DFT results

reaction MoO2(acac)2* → MoO2(CH3C(O)CC(CH3)O)(acac)* + H* on Mo(110) precovered with 1.7 acac per nm², 1.75 nm² cell, acac: acetylacetonate / rev-vdW-DF2 (remark: the barrier may be too high, as the path starts above the reactants' lowest state; the layer rearranges into a higher form than its reference, and a lower one may exist; the search may have missed a lower arrangement of the layer) / C-H distance in the transition state (breaking bond): 1.54 Å / magnitude of the transition state's imaginary frequency (rigid slab): 1138 cm-1 / net Bader charge on the adsorbate in the transition state: -2.82 e / zero-point correction to the forward barrier: -0.20 eV